Simulation summary

Compound & Symmetry & System & Theory & Result \\
\hline
CaLaCuGa & - & (110) film, about 10 Å thick, with Ba for the outermost Ca & r2SCAN & E_vac − EF 2.27 eV \\
Hf2Zr2WC5 & R3m & Na substituting for Hf (site 2 of 2), 1 in 6 & HSE06 & density of states within about 0.4 eV of the Fermi energy 0.265 states/eV per atom \\
NbSmNaKO₅ & P4/nmm & Va_{Sm}⁰ defect, relative to the pure elements, supercell of 36 atoms & PBEsol & E_form 10.54 eV \\
InVSbF₆ & P3 & Va_{F}⁰ defect (2-fold site), 27-site supercell & PBEsol+DMFT & largest lasting magnetic moment of any d shell in the paramagnetic regime 2.965 Bohr magnetons; max. instantaneous d moment 3.008 Bohr magnetons \\
Ga₂Cu₃Sc & P6₃/mmc & Gaᵢ⁰ defect, 36-site supercell & PBEsol & density of states within about 0.4 eV of the Fermi energy 0.335 states/eV per atom \\
NbZrHfN₃ & P6̄m2 & Sn_{Hf} defect, substituted fraction x = 1/8 & HSE06 & substitutional energy 6.55 eV \\
VSc₂MgO₆ & P1 & - & r2SCAN & calculated electronic gap between occupied and empty levels 0.787 eV \\
Zn₅CdSeTe₅ & P3m1 & Sb_{Se} defect, substituted fraction x = 1/4 & HSE06 & calculated electronic gap between occupied and empty levels 0.000 eV \\
Ir₃Ti₄ & - & (101̄0) thin film, approximately 13 Å thick, with Nb on the outermost Ti sites & HISS & calculated energy gap 0.00 eV \\
Hg₁₉Cs₅ & I4/m & Au_{Hg} defect (4-fold site), substituted fraction x = 1/19 & r2SCAN & substitutional energy -0.05 eV \\
ZnSc₃Ca₃S₈ & R3̄m & N_{S} defect (6-fold site), substituted fraction x = 1/16 & r2SCAN+SOC & density of states within about 0.4 eV of the Fermi energy 0.158 states/eV per atom \\
TiAl5 & C2/m & (010) surface, 8.5 Å film & PBEsol & density of states within about 0.2 eV of the Fermi energy 0.524 states/eV per atom \\
Pu4O4ICl3 & I4mm & - & SevenNet-0 (machine-learned potential) & volume 20.5 Å^3/atom \\
NpNaCO₅(100) surface & Pmn2₁ & 12.2-Å-thick slab & HSEsol & magnetic moment 0.25 μB per atom \\
Sn₂Ir₂Ce(100) surface & P4/nmm & 8.8-Å-thick slab & TASK & density of states within about 0.2 eV of the Fermi energy 0.917 states/eV per atom; spin polarization near the Fermi level 23.34 %; max. atomic spin moment ms 0.474 Bohr magnetons \\
Mn2Fe5Co & I4mm & - & HSE06 & density of states within about 0.2 eV of the Fermi energy 0.317 states/eV per atom; spin polarization near the Fermi level -53.24 %; max. atomic spin moment ms 3.377 Bohr magnetons \\